Calculated properties

[WC] RhAl3 (P4/nmm): near-Fermi-level density of states (DOS, window half-width ≈ 0.2 eV) = 0.426 states/eV per atom